Calculated properties

tetragonal IrO₂ (iridium oxide) [#136], diffusion of interstitial carbon, kick-out configuration with C in place of O at the energy minimum, transport along the fastest axis [001] | PBEsol + harmonic transition-state theory on rescaled r²SCAN geometries and vibrations (remark: not checked against measurements; most of the impurity would be trapped at vacancies, so a measured diffusivity would be lower) | log10 of the diffusion coefficient in m²/s at 100 °C: -34.1 | log10 of the diffusion coefficient in m²/s at 400 °C: -21.9 | log10 of the diffusion coefficient in m²/s at 800 °C: -16.3 | diffusion Ea (local Arrhenius slope, 400 °C): 2.02 eV | log10 D0 (D0 in m²/s, T = 400 °C): -6.8
ferroelectric o-phase (Pca21) Hf₀.₅Zr₀.₅O₂ (001) layer between two grounded W-terminated WN (0001) contacts, idealized single-domain stack with sharp interfaces, ordered alloy film of 8 cation planes, its in-plane lattice imposed on WN (NiAs prototype), polarization taken as the change from cubic fluorite | PBEsol on r²SCAN+rVV10 geometries (remark: the same calculation in r2SCAN+rVV10 missed its lab check; the electrode is strained by up to 7.2%; sensitive to spin; includes any change in the interface's bonding) | ferroelectric modulation of the electron barrier height (polarisation away from minus towards the electrode): -0.15 eV
amorphous As₂Se₃ network, reaction As-Se + NH3 → As-NH2 + H-Se of one molecule with one As-Se bond, lowest among the bonds of this kind examined | rev-vdW-DF2 on r²SCAN+rVV10 geometries (remark: barely checked against measurements; a learned potential made the glass; probably about 0.2 eV too low, to judge by coupled cluster on molecules) | transition-state energy relative to the gas-phase molecule and pristine glass: 0.82 eV
HfO2 [Pca21], C on O's site next to Zr on Hf's site, charge -1, spin 1/2, on the O site with 4 Hf at a mean 2.18 Å, about C1 symmetry, nucleus: O with 3 Hf at 2.02 to 2.16 Å, 2.84 Å from the atom with the most spin | r²SCAN on HSE06 geometries (remark: this charge is never the stable one; the electron may be partly the host's own; in a test radical the isotropic part was over 25% off the all-electron value) | isotropic hyperfine parameter a for ¹⁷O: -7.00 MHz | electron–nuclear dipolar coupling constant T for ¹⁷O (A∥ = A_iso + 2T): -3.06 MHz
α-cristobalite SiO2(101) with 4.9 single silanols per nm², reaction O-Si(SiCl3)Cl2* + NH3 → O-Si(SiCl3)Cl(NH2)* + HCl (co-reactant's ligand exchange; following O-H* + Si2Cl6 → O-Si(SiCl3)Cl2* + HCl; the grafted Si is bonded to one O of the surface; SiCl3 = trichlorosilyl), 1.63 nm² cell | ωB97M-V//r²SCAN+rVV10 with a CCSD(T) cluster correction (remark: r2SCAN+rVV10 missed its lab check on barriers; the saddle covers only part of the step) | activation barrier, largest rise from a minimum to a saddle: 0.74 eV | energy of the transition state above the separated reactants: -0.07 eV
near-interface V_Al, Si₃N₄ on the polar faces of Al₀.₂₅Ga₀.₇₅N, 3.9 Å into the Al₀.₂₅Ga₀.₇₅N from interface 2 (N-face (0001̄) Al₀.₂₅Ga₀.₇₅N against Si₃N₄), site bonded to 4 N | r2SCAN (remark: one site in one model; the defect moves or rebonds away from this site; the same calculation in HSE06 missed its lab check) | effective correlation energy U_eff at charge state +2: -0.65 eV | effective correlation energy U_eff at charge state +1: 0.71 eV
amorphous In-Ga-Zn oxide (In:Ga:Zn = 5:1:6), Zn atom (bonded to 4 O; 2.94 Å from the defect) at an O vacancy with one H 2.4 Å away (charge -1; as H on metal; the missing O was bonded to 1 In and 2 Zn; the metals nearest to the vacant site are Zn at 1.5 Å, Zn at 1.6 Å, In at 2.4 Å, Zn at 2.8 Å and Zn at 2.9 Å) | r2SCAN (remark: not checked against measurements; a learned potential made the glass; it may ionize in a larger cell; metals trap two of the electrons, and in HSE06 such forms are almost never as stable as charge +1; without the cell's charged background, about 0.2 eV higher per unit of positive charge; with the core hole its sign may differ) | initial-state zinc 1s core-electron binding energy minus its mean value in the film without defects: 0.21 eV | initial-state Zn 1s core-level shift (CLS) from the same atom's binding energy in the pristine structure: -0.06 eV
tetragonal CuAl₂ (copper dialuminide) [#140], vacancy-mediated migration of iridium, starting from Ir_Al + V_Al, lowest-energy pair with Ir moved to the Cu site | optB86b-vdW on r²SCAN geometries (remark: the same calculation in r2SCAN missed its lab check; a lower, disordered structure isn't counted) | activation energy of diffusion at a fixed vacancy concentration: 0.68 eV
otherwise H-passivated (110) surface of Si, band of the antisymmetric deformation of SiH3 bonded to Si (2 modes per cell) at the reacting site after the step SiH3CH3(g) → SiH3* + CH3* (at two bonded surface atoms (bare Si and bare Si)), cell area 1.3 nm² | PBEsol (remark: not checked against measurements; the product may have lower forms; rough, from few k-points) | infrared intensity per cell, sum of the two in-plane polarizations: 170 km/mol
Al [Fm-3m], randomly placed Ni atoms on Al sites, 2.9 per 100 lattice sites | PBEsol | closest Ni···Ni contact: 2.99 Å | minimum interatomic distance r_min for Ni-Al pairs: 2.61 Å | closest Al···Al contact: 2.62 Å
wurtzite aluminum nitride [#186], carbon incorporated on the nitrogen sublattice adjacent to oxygen incorporated on the nitrogen sublattice (C_N–O_N), charge -1, spin 1/2, about Cs symmetry, nucleus: C with 4 Al at 1.89 to 1.90 Å, part of the defect, 3.57 Å from the atom with the most spin | DD-PBE0 on HSE06 geometries (remark: this charge is never the stable one) | atomic spin population (Voronoi partitioning): 0.004 electrons
adsorbed Si₃H₈ → adsorbed SiH₃SiHSiH₃ + adsorbed H on Co/Si-terminated CoSi(100) bearing 2.6 acac ligands per nm², 1.56 nm² cell, acac: acetylacetonate | r²SCAN+rVV10//rev-vdW-DF2 (remark: not checked against measurements; an adsorbate has partly split; it may split as it lands; the slab's lower magnetic state isn't used) | reaction energy relative to isolated adsorbed species, without coadsorbate interactions: -0.09 eV